{"compound": "rhombohedral cadmium mercury zinc sulfide CdHg2Zn2S5", "space_group": "R3m", "method": "HSE06", "enthalpy of formation [eV per atom]": -0.62}